Q: What does HSE06 on r²SCAN geometries give for an O atom (bonded to 3 Ga and 1 Zn; 3.44 Å from the defect) at interstitial H (charge -1; as H on metal; nearest metals Zn at 1.6 Å, Zn at 1.7 Å, In at 3.2 Å, In at 3.2 Å and Ga at 3.3 Å) in amorphous InGaZnO4 (remark: such values missed their lab check; a learned potential made the glass; usually not the lowest form at this charge; the sign means little, as η is near 1)?
A: The oxygen-17 quadrupolar coupling C_Q is -4.42 MHz.